1. gas-phase reaction SiMe3(Me-amd) → SiMe2(Me-amd) + Me, Me-amd: N,N'-dimethylacetamidinato: a collision-limit estimate on PBE0-D3(BJ) (remark: not checked against measurements) upper bound on log10(k∞/s⁻¹) at 200 °C -18.6, upper bound on log10(k∞/s⁻¹) at 300 °C -12.1, upper bound on log10(k∞/s⁻¹) at 400 °C -7.5
2. amorphous In-Ga-Zn oxide (In:Ga:Zn = 2:1:1), O atom (bonded to 1 In and 3 Zn at 2.01 to 2.13 Å), defect-free, quenched sample 1: r²SCAN with semicore states (remark: such values missed their lab check; a learned potential made the glass) ¹⁷O QCC (C_Q) -3.30 MHz
3. aqueous cleavage of the Si-N bond of Si(NH2)3-N(SiH3)2 (a cluster model of silicon nitride) by NH2OH (by its O), with 3 extra explicit water molecules and 1 M etchant, via an associative route: ωB97M-V/C-PCM//B3LYP-D4 (remark: this method missed its lab check; ωB97M-V's Si-N barriers are far below those from measured etch rates) Gibbs free energy barrier at 25 °C (largest rise from the reactants or any preceding minimum) 85.5 kJ mol⁻¹, log₁₀(k_TST/s⁻¹) per bond (25 °C, [etchant] = 1 M) -2.2
4. interstitial H in amorphous In-Ga-Zn oxide (In:Ga:Zn = 4:1:1), 174-atom sample no. 7: HISS (remark: a learned potential made the glass; the activation energy is too high, to judge by measurements; corrected for the glass's own relaxation) migration energy for long-range transport measured from the global-minimum site, charge state +1 1.25 eV
5. NH3* dissociation to NH2* and H* on the Ir(111) surface with 1.2 preadsorbed EtCp ligands per nm², supercell area of 1.61 nm²: harmonic transition-state theory on optB88-vdW//rev-vdW-DF2 (remark: the same calculation in rev-vdW-DF2 missed its lab check on clean surfaces' barriers; any barrier to entering the layer is left out) log10 of the reactive sticking coefficient at 300 °C, neglecting site blocking by the layer -3.7
6. O at an interstitial site in amorphous In-Ga-Zn oxide (In:Ga:Zn = 3:2:1 at. ratio), at a site where it rests at charge 0 as a peroxide ion, with O bonded to In at 2.14 Å, In at 2.14 Å, and O bonded to Zn at 1.96 Å, In at 2.24 Å, Zn at 2.30 Å: r²SCAN (remark: a learned potential made the glass; not checked against measurements, and a related check on crystals missed; the RPA puts such levels lower in energy; one site in one model) (2-/0) transition level below the conduction band 0.93 eV
7. orthorhombic PdSi (palladium monosilicide) (Pnma), Si on the Pd site: LAK + defect scattering theory (remark: not checked against measurements) direction-averaged residual resistivity per atomic percent in the dilute limit 32.6 μΩ cm per at.%
8. Σ13 (431)/[-111] symmetric tilt boundary in a bcc niobium bicrystal: GGA-PBEsol (remark: the same calculation in r2SCAN missed its lab check; may depend on the cell's size) grain boundary energy 1.123 J/m2